Computed values

Compound & Symmetry & Case & Method & Remark & Ge 2p core-level shift with respect to Ge_Ga in the +1 charge state [eV] \\
\hline
beta-Ga$_{2}$O$_{3}$ & C2/m & complex of a germanium atom occupying a gallium lattice site and the hydrogen interstitial, charge 0, on the Ga site with 4 O at 1.84 to 1.87 Å, atom: Ge with 1 H at 1.57 Å and 4 O at 1.82 to 1.87 Å, part of the defect & HSE06 ΔSCF on r²SCAN geometries & such values missed their lab check & -1.23 \\